Computed values

When a recoiling C atom in SiC [F-43m] (bonded to 4 Si, 184-atom cell at 0 K, kicked along [0.75 0.4 1], 54° from pointing at a bonded neighbour, on a line that passes 1.0 Å from the C atom 2.9 Å ahead, one trajectory after a recoil of 27.1 eV) is calculated with r2SCAN molecular dynamics, the potential energy over the perfect crystal's (at 270.61 fs) is 16.88 eV.

When a primary knock-on aluminum atom in Al2O3 (corundum structure, bonded to 6 O, 190-atom cell at 0 K, kicked along [1 -0.1 -0.9 0.02], 42° from pointing at a bonded neighbour, on a line that passes 0.5 Å from the Al atom 2.8 Å ahead, one trajectory after a recoil of 88.7 eV) is calculated with r2SCAN molecular dynamics, the potential energy over the perfect crystal's (at 3.13 fs) is 8.56 eV, the potential energy over the perfect crystal's (at 4.98 fs) is 19.67 eV, the potential energy over the perfect crystal's (at 7.49 fs) is 33.53 eV, the potential energy over the perfect crystal's (at 11.15 fs) is 39.11 eV, the potential energy over the perfect crystal's (at 16.17 fs) is 26.57 eV and the potential energy over the perfect crystal's (at 24.49 fs) is 44.08 eV.

We ran HSE06 on r2SCAN geometries on a recoiling Si atom in Si [Fd-3m] (bonded to 4 Si, 144-atom cell at 0 K, kicked along [0.29 0 -1], 44° from pointing at a bonded neighbour, on a line that passes 1.4 Å from the Si atom 4.3 Å ahead, one trajectory after a recoil of 24.8 eV) (remark: not checked against measurements) and found that its potential energy over the perfect crystal's (at the trajectory's highest frame) is 20.46 eV.

We ran r2SCAN molecular dynamics on a primary knock-on nitrogen atom in N4Si3 (β-Si3N4 structure, on a threefold axis, bonded to 3 Si, 182-atom cell at 0 K, kicked along [-0.01 0.26 -0.26 -1], 64° from pointing at a bonded neighbour, on a line that passes 1.5 Å from the N atom 2.4 Å ahead, one trajectory after a recoil of 17.2 eV) and found that its potential energy over the perfect crystal's (at 2.97 fs) is 1.97 eV, its potential energy over the perfect crystal's (at 3.74 fs) is 2.79 eV, its potential energy over the perfect crystal's (at 5.36 fs) is 4.46 eV, its potential energy over the perfect crystal's (at 8.02 fs) is 7.01 eV, its potential energy over the perfect crystal's (at 12.28 fs) is 10.69 eV and its potential energy over the perfect crystal's (at 18.43 fs) is 13.20 eV.

When a primary knock-on hafnium atom in HfO2 (monoclinic baddeleyite structure, axes a < b < c, β = 99°, bonded to 7 O, 192-atom cell at 0 K, kicked about 3° off [100], 33° from pointing at a bonded neighbour, on a line that passes 1.1 Å from the O atom 1.7 Å ahead, one trajectory after a recoil of 14.3 eV) is calculated with PBEsol on r2SCAN geometries (remark: not checked against measurements; may be off, as a trajectory didn't conserve energy well), the potential energy over the perfect crystal's (at the trajectory's highest frame) is 10.45 eV.

When a recoiling As atom in GaAs [F-43m] (bonded to 4 Ga, 144-atom cell at 0 K, kicked along [0.32 -0.48 1], 26° from pointing at a bonded neighbour, on a line that passes 1.1 Å from the Ga atom 2.2 Å ahead, one trajectory after a recoil of 17.2 eV) is calculated with RPBE on r2SCAN geometries (remark: not checked against measurements), the potential energy over the perfect crystal's (at the trajectory's highest frame) is 12.69 eV.

We ran r2SCAN molecular dynamics on a primary knock-on magnesium atom in MgO [#225] (bonded to 6 O, 184-atom cell at 0 K, kicked along [-0.1 0.11 -1], 8° from pointing at a bonded neighbour, on a line that passes 0.3 Å from the O atom 2.1 Å ahead, one trajectory after a recoil of 97.2 eV) and found that its potential energy over the perfect crystal's (at 3.25 fs) is 13.57 eV, its potential energy over the perfect crystal's (at 4.5 fs) is 34.25 eV, its potential energy over the perfect crystal's (at 6.9 fs) is 25.94 eV, its potential energy over the perfect crystal's (at 10.3 fs) is 49.33 eV, its potential energy over the perfect crystal's (at 15.1 fs) is 33.69 eV and its potential energy over the perfect crystal's (at 22.96 fs) is 51.15 eV.